{"formula": "otherwise H-terminated GaN(0001)", "case": "reaction C2H5* + H* → C2H6(g) (recombinative desorption) at two neighbouring top atoms (Ga-C2H5 and Ga-H), 0.75 ML H coverage, 1.05 nm² surface cell", "xc": "RPBE//r2SCAN+rVV10", "remark": "r2SCAN+rVV10 missed its lab check on barriers", "activation barrier [eV]": 2.21, "reverse barrier (from the adsorbed products) [eV]": 0.72}
{"formula": "gas-phase ion-pair formation e⁻ + SiH2Ph → SiHPh⁺ + H⁻ + e⁻", "xc": "PBE0-D3(BJ)//ωB97X-D3(BJ)", "remark": "not checked against measurements", "thermochemical threshold energy at 0 K [eV]": 9.98}
{"formula": "aqueous conversion of [Ti(C6H5O)(OH)3(H2O)] (distorted trigonal bipyramidal, singlet, ligand bound by 1 phenolic O) to [Ti(C6H5O)(OH)3] (tetrahedral, singlet, ligand bound by 1 phenolic O)", "case": "balanced by liquid water; ligand, in any protonation state: phenolate", "xc": "r2SCAN-D4/SMD//B3LYP-D4 with no outer waters", "remark": "not checked against measurements", "standard Gibbs energy change at 25 °C [kJ/mol]": -1.2}
{"formula": "cleavage of one H atom from adsorbed COH to form CO* and H* on the Sc/Si termination of ScSi(010) (axes chosen so that c < a < b)", "xc": "optB88-vdW//rev-vdW-DF2", "remark": "the same calculation in rev-vdW-DF2 missed its lab check; the program warned about an electronic state", "activation barrier from the adsorbed reactant [eV]": 0.58}
{"formula": "amorphous InGaZnO4 of low density (5.53 g/cm³)", "case": "O atom (neighbours Ga at 1.81 Å (which has 4 O), Zn at 1.95 Å (4 O), In at 2.12 Å (4 O); 4.93 Å from the defect) at an O vacancy holding one H (charge 0; as H on metal; the missing O was bonded to 1 In, 1 Ga and 1 Zn; nearest metals Zn at 1.8 Å, In at 2.4 Å, Ga at 2.8 Å, In at 3.2 Å and Zn at 3.4 Å)", "xc": "r2SCAN", "remark": "a learned potential made the glass; it may ionize in a larger cell; this form is never the stable one in HSE06", "net s spin on the atom (in its PAW sphere) [electrons]": 0.010, "net p spin on the atom (in its PAW sphere) [electrons]": 0.071}
{"formula": "gaseous Al(CH3)I2", "xc": "PBE0-D3(BJ)", "Al-C distance (centre to ligand) [Å]": 1.934, "Al-I distance (centre to ligand) [Å]": 2.47, "intrinsic atomic orbital charge on the central Al [e]": 0.72, "Bader charge on the central Al [e]": 2.20}
{"formula": "Zn(C2H5)2F adsorbed on the Ru(0001) surface", "xc": "RPBE//rev-vdW-DF2", "remark": "the same calculation in rev-vdW-DF2 missed its lab check; some starts fell apart, so it may be short-lived", "formation energy (against Zn(s), CH4(g), HF(g) and H2(g)) [eV]": 3.72}
{"formula": "gas-phase dissociative ionization e⁻ + ZnMe(NMe2) → Zn(NMe2)⁺ + CH3 + 2 e⁻", "xc": "CCSD(T)//ωB97X-D3(BJ)", "remark": "not checked against measurements", "thermochemical threshold energy at 0 K [eV]": 10.71}
{"formula": "bare AlN(10-10)", "case": "O atom (in OH; bonded to H, and to Al of the surface) of reacted H2O (split into OH (on Al) and H (on N)), coverage 1.08 per nm²", "xc": "PBEsol ΔSCF on r2SCAN+rVV10 geometries", "remark": "its lab check passed, but had no case like this; other products may be lower", "core-level O 1s binding energy (from the vacuum level of the adsorbate-free surface, calibrated to one measured line) [eV]": 535.69}
{"formula": "the aqueous cleavage of the Al-O bond of Al(OH)2(H2O)-OAl(OH)2(H2O) (a cluster model of Al2O3) by oxalic acid", "case": "3 further explicit waters, etchant at 1 mol/L, a path on which the metal first binds the new group", "xc": "LC-ωPBE-D3(BJ)/SMD//B3LYP-D4", "remark": "this method missed its lab check; the change with temperature is unreliable; the metal has fewer neighbors than in many solids, so may react far more easily than its film; the metal may hold too few waters; ωB97M-V's barriers on metals are below measured ones; forms with a further bridge, which can be much lower, were left out", "log10 of the Eyring rate per bond in s⁻¹ (80 °C, 1 mol/L of etchant)": 0.8}
{"formula": "(0001) surface of β-Si3N4 bearing 6.0 NH2 and 6.0 NH per square nanometer", "case": "band of the rock of CH3 bonded to N (the 4th highest in wavenumber of 4 such; one mode per cell) at the reacting site after the step N-H* + SiMe2(NMe2)2 → N-SiMe2(NMe2)* + HNMe2, in-plane cell area of 1.5 nm²", "xc": "PBEsol", "remark": "not checked against measurements; the product may have lower forms", "infrared intensity (per cell, field normal to the surface) [km/mol]": 0.1}
{"formula": "hydroxylated monoclinic HfO2(-111), with 2.3 terminal OH and 2.3 bridging OH per nm²", "case": "surface Hf atom (bonded to 6 O, and to O of the adsorbate; 2.0 Å below the adsorbate-free surface's top heavy atom) beside reacted SiMe3(OMe) (split into C3H9Si (on O) and CH3O (on Hf)), coverage 0.76 per nm²", "xc": "r2SCAN ΔSCF on r2SCAN+rVV10 geometries", "remark": "its lab check passed, but had no case like this; other products may be lower; less sure for a transition metal in a compound", "core-level Hf 4f7/2 binding-energy shift (relative to the substrate's own line) [eV]": -0.15, "initial-state part of the Hf 4f7/2 shift (relative to the substrate's own line) [eV]": -0.24, "final-state (screening) part of the Hf 4f7/2 shift (relative to the substrate's own line) [eV]": 0.09}
{"formula": "pristine NiSi(010) in the Pnma setting with b as the smallest lattice parameter", "case": "C atom (bonded to 3 H, and to Ni of the surface) of intact adsorbed InMe3, surface concentration Γ = 0.89 nm⁻²", "xc": "RPBE ΔSCF on r2SCAN+rVV10 geometries", "remark": "its lab check passed, but had no case like this; the thin slab distorts; the surface is metastable, as it has a lower form; partly dissociated, with a bond stretched by over 18%; at best metastable, as a reacted form is lower", "core-level C 1s binding energy (from the Fermi level, calibrated to one measured line) [eV]": 283.13}
{"formula": "amorphous SiO2 with 4.1 OH per nm²", "case": "reaction O-H* + AlMe2(OiPr) → O-AlMe2* + iPrOH (AlMe2(OiPr) = isopropoxodimethylaluminium) at a full inhibitor layer of bis(dimethylamino)dimethylsilane (bound by SiMe2(NMe2)2 + H* → SiC4H12N* + C2H7N; 2.1 per nm²), 1.45 nm² cell", "xc": "r2SCAN+rVV10", "remark": "not checked against measurements; one patch of a glass that a learned potential made; the slab has a lower form", "reaction energy (from the separated reactants to the adsorbed products) [eV]": -1.33, "reaction energy (from the separated reactants to the separated products) [eV]": -0.32}
{"formula": "the reaction cyclo[C(CH2CH3)(SiCl2)CHCHCHCH]* → cyclo[C(CH2CH3)(SiCl)CHCHCHCH]* + Cl* on Si-terminated CoSi2(111)", "xc": "harmonic transition-state theory on optB88-vdW//rev-vdW-DF2", "remark": "the same calculation in rev-vdW-DF2 missed its lab check on barriers", "log10 of the forward rate constant in s⁻¹ (200 °C)": 11.9, "log10 of the forward rate constant in s⁻¹ (300 °C)": 12.2, "log10 of the forward rate constant in s⁻¹ (400 °C)": 12.4, "log10 of the backward rate constant in s⁻¹ (300 °C, per site at unit coverages)": 10.9}
{"formula": "aniline adsorbed on chlorinated rutile TiO2(110), with 2.6 terminal Cl and 2.6 bridging Cl per nm²", "case": "coverage 0.87 per nm², intact", "xc": "HSE06-D3//r2SCAN+rVV10", "remark": "not checked against measurements; depends on the slab's thickness", "adsorption energy (negative if bound) [eV]": -1.88}